Simulation summary

a-(SnO2)0.766(Ga2O3)0.143(HfO2)0.091 by DFT-r2SCAN (remark: a learned potential made the glass) => static dielectric constant 14.5
a-Ga2O3–In2O3–ZnO (32.3 mol% Ga2O3, 25.2 mol% In2O3, 42.5 mol% ZnO) by r2SCAN+rVV10 (remark: a learned potential made the glass) => density 5.805 g/cm³, Young's modulus 95.2 GPa, mean coordination of the cations 4.77, mean bond length 2.007 Å, formation energy -1.81 eV/atom
a-Si69N31 (ρ = 2.540 g/cm³) by r2SCAN+rVV10 (remark: a learned potential made the glass) => Young's modulus 157 GPa, mean coordination 3.67, mean bond length 2.061 Å, formation energy -0.405 eV/atom, pressure -2.7 GPa
a-As5Se95 (at.%) by r2SCAN with HSE06's shift (remark: a learned potential made the glass; this method failed a lab check: Tauc gap, between like materials) => calculated Tauc gap 1.59 eV
a-Y2O3–Al2O3 (88 mol% Y2O3, 12 mol% Al2O3) by DFT-r2SCAN (remark: a learned potential made the glass) => static dielectric constant 17.0
a-(ZrO2)0.802(Al2O3)0.198 by r2SCAN with HSE06's shift (remark: a learned potential made the glass) => calculated Tauc gap 5.29 eV, refractive index at 633 nm 2.046
a-Si50Te50 by DFT-r2SCAN (remark: a learned potential made the glass) => static dielectric constant 12.2
a-La2O3–Ga2O3 (60 mol% La2O3, 40 mol% Ga2O3) by r2SCAN+rVV10 (remark: a learned potential made the glass) => density 5.889 g/cm³, Young's modulus 82.8 GPa, mean coordination of the cations 5.74, mean bond length 2.305 Å, formation energy -3.05 eV/atom
amorphous Si89Ca11 oxynitride with 33% N by DFT-r2SCAN (remark: a learned potential made the glass) => static dielectric constant 6.50
a-(SiO2)0.647(Al2O3)0.198(CaO)0.156 by r2SCAN with HSE06's shift (remark: a learned potential made the glass) => calculated Tauc gap 6.59 eV, refractive index at 633 nm 1.537
a-Ge21Sb26Te53 (at.%) by r2SCAN+rVV10 (remark: a learned potential made the glass) => density 5.745 g/cm³, Young's modulus 23.3 GPa, mean coordination 2.79, mean bond length 2.812 Å, formation energy 0.0382 eV/atom
amorphous Hf73Zr27 oxynitride with 39% N by r2SCAN+rVV10 (remark: a learned potential made the glass) => density 8.742 g/cm³, Young's modulus 154 GPa, mean coordination of the cations 5.99, mean bond length 2.135 Å, formation energy -2.88 eV/atom
a-(SnO2)0.594(HfO2)0.25(ZnO)0.115(Ga2O3)0.042 by r2SCAN+rVV10 (remark: a learned potential made the glass) => density 7.106 g/cm³, Young's modulus 128 GPa, mean coordination of the cations 5.76, mean bond length 2.063 Å, formation energy -2.24 eV/atom
amorphous Al40Ta31Si29 oxide by a learned potential => density 4.121 g/cm³, number density 68.96 atoms/nm³, mean coordination of the cations 4.486
amorphous Ta79Si12La9 oxide by r2SCAN+rVV10 (remark: a learned potential made the glass) => density 6.807 g/cm³, Young's modulus 86.4 GPa, mean coordination of the cations 5.59, mean bond length 1.998 Å, formation energy -3.09 eV/atom
amorphous Al55Sr31Si14 oxide by DFT-r2SCAN (remark: a learned potential made the glass) => calculated gap with tail states 3.86 eV
a-Sn13Ge11Sb25Te51 (at.%) by r2SCAN+rVV10 (remark: a learned potential made the glass) => density 5.889 g/cm³, Young's modulus 24.8 GPa, mean coordination 2.89, mean bond length 2.880 Å, formation energy -0.0211 eV/atom
amorphous Nb50Zr50 oxide by r2SCAN with HSE06's shift (remark: a learned potential made the glass) => calculated Tauc gap 4.34 eV, refractive index at 633 nm 2.200
a-Ge6Si10Te49Se35 (at.%) by DFT-r2SCAN (remark: a learned potential made the glass) => static dielectric constant 15.8
a-ZnO–In2O3 (83 mol% ZnO, 17 mol% In2O3) by r2SCAN with HSE06's shift (remark: a learned potential made the glass) => refractive index at 633 nm 2.185
a-Si0.64Al0.31Ca0.05O1.49N0.2 by DFT-r2SCAN (remark: a learned potential made the glass) => static dielectric constant 6.68
Co75Zr20P5 metallic glass (at.%) by DFT-r2SCAN (remark: a learned potential made the glass) => density 8.114 g/cm³, mean coordination 12.3, mean bond length 2.643 Å, formation energy -0.118 eV/atom
a-(HfO2)0.473(Al2O3)0.203(Ta2O5)0.149(ZrO2)0.176 by r2SCAN+rVV10 (remark: a learned potential made the glass) => density 7.112 g/cm³, Young's modulus 128 GPa, mean coordination of the cations 5.77, mean bond length 2.013 Å, formation energy -3.41 eV/atom
a-(SnO2)0.38(ZnO)0.35(GeO2)0.27 by r2SCAN with HSE06's shift (remark: a learned potential made the glass) => refractive index at 633 nm 1.962